DFT results

sapphire (aluminium oxide), Cl–Zr complex (Cl_{O}–Zr_{Al}), lowest formation energy configuration for each q
functional: DD-r²SCAN
remark: the spin is unsure; the supercell may bias an open shell's anisotropy; not checked against measurements
dE_f/dε for biaxial strain in the (001) plane, tension positive, q = 0: -715 meV/%
strain sensitivity of the defect formation energy under [100] uniaxial tensile stress, signed minimum over orientations (q = 0): -271 meV/%
dE_f/dε for uniaxial stress ∥ [100] (ε > 0 in tension, q = 0, max. over orientations): -229 meV/%

monoclinic hafnium dioxide, Si–Sn complex (Si_{Hf}–Sn_{Hf}), lowest formation energy configuration for each q
functional: DD-r²SCAN
remark: the supercell may bias an open shell's anisotropy; not checked against measurements
change in formation energy per unit tensile biaxial strain in the (001) plane for charge state +1 with the Fermi level at the valence band maximum: 141 meV/%
strain derivative of the defect formation energy under uniaxial tension along [100], charge state +1, Fermi level at the VBM: 56 meV/%